Compound; Space group; Case; Method; Remark; Result
C4H12CdI2N4Se4; Fdd2; -; rVV10; -; atomic volume 16 A^3/atom
TiTa2VS8; P2/m, No. 10; -; vdW-DF2; doubtful: it includes the strain energy of another functional's geometry; ΔH_f -1.2 eV atom⁻¹
CuGaOSe; P3m1, No. 156; -; LDA; doubtful: it includes the strain energy of another functional's geometry; ΔH_f -0.6 eV atom⁻¹
CsAcSe2; P63/mmc; -; r2SCAN; -; ΔH_f -2.1 eV atom⁻¹
Ge2SeTe; -; sheet; rMS-RPBEl; -; harmonic average of the effective mass of holes over crystal directions 0.116 m₀
K2AgAuS2; C2/m; -; r2SCAN; -; "harmonic average of the effective mass of holes over crystal directions 0.982 m₀; polycrystalline shear modulus in the Voigt-Reuss-Hill approximation 10.30 GPa; E_VRH 26.41 GPa; Poisson's ratio ν_H in the Hill approximation 0.282; longitudinal acoustic velocity (polycrystalline average) 2.711 km s⁻¹"
NbMnIrAl; F-43m; -; PBEsol; without LO-TO splitting; maximum zone-center phonon frequency (no LO-TO splitting) 317 cm-1
HfSnMgN; Cmcm, No. 63; -; LDA; -; near-Fermi-level density of states (DOS, window half-width ≈ 0.2 eV) 0.387 states/eV per atom